DFT results

gas-phase dissociative ionization e⁻ + Si(nBu)F3 → Si(nBu)F2⁺ + F + 2 e⁻ by PBE0-D3(BJ)//ωB97X-D3(BJ) (remark: not checked against measurements) -> reaction threshold energy from thermochemistry at 0 K 13.75 eV
reaction GeCl₂I(g) + e⁻ → GeCl₂(g) + I⁻(g) by r2SCAN-D4//ωB97X-D3(BJ) (remark: not checked against measurements) -> reaction threshold energy from thermochemistry at 0 K -2.01 eV
gas-phase electron-impact dissociative ionization ZnCl(NSi₂H₆) + e⁻ → Cl⁺ + Zn(NSi₂H₆) + 2e⁻ by r2SCAN-D4//ωB97X-D3(BJ) (remark: not checked against measurements) -> reaction threshold energy from thermochemistry at 0 K 17.51 eV
gas-phase dissociative ionization e⁻ + SiMe3(NC4H8) → SiMe3 + NC4H8⁺ (rearranged) + 2 e⁻, ligand: pyrrolidino by CCSD(T)//ωB97X-D3(BJ) (remark: not checked against measurements) -> reaction threshold energy from thermochemistry at 0 K 9.33 eV
the gas-phase ion-pair formation e⁻ + WO2(OH)(OtBu) → WO2(OtBu)⁺ + OH⁻ + e⁻ by ωB97M-V//ωB97X-D3(BJ) (remark: not checked against measurements) -> reaction threshold energy from thermochemistry at 0 K 11.92 eV
gas-phase ion-pair formation e⁻ + AlCl2(OiPr) → AlCl2⁻ + OiPr⁺ (rearranged) + e⁻ by r2SCAN-D4//ωB97X-D3(BJ) (remark: not checked against measurements) -> reaction threshold energy from thermochemistry at 0 K 8.22 eV
the gas-phase ion-pair formation e⁻ + AcOMe → OAc⁻ + CH3⁺ + e⁻, parent molecule: methyl acetate by r2SCAN-D4//ωB97X-D3(BJ) (remark: not checked against measurements) -> reaction threshold energy from thermochemistry at 0 K 10.48 eV
gas-phase dissociative ionization e⁻ + Rh(PMe3) → Rh + PMe3⁺ + 2 e⁻ by CCSD(T)//ωB97X-D3(BJ) (remark: not checked against measurements; a ground state's spin is unsure; an atom's spin-orbit lowering may be too small) -> reaction threshold energy from thermochemistry at 0 K 10.11 eV